Crystal & Symmetry & Case & Method & Result \\
\hline
Li4GeO4 & Cmcm & (221) surface, ending in half a plane of Li over Li, 2 O (out of LiO2), Li (out of LiO2), O, Li, GeO, half a plane of Li and GeO & r²SCAN & surface relaxation Δz of the outer Li atoms (relative to the slab center, outward positive) -0.32 Å \\
CdSb2 & Pna21 & (110) surface, ending in Cd over CdSb2 & r²SCAN+rVV10 & surface relaxation Δz of the outer Cd atoms (relative to the slab center, outward positive) -1.15 Å \\